Computed values

Calculations on the iron titanium oxide Fe7Ti5O18 (P1) with r2SCAN+U yield a net magnetization of 0.67 μ_B/atom.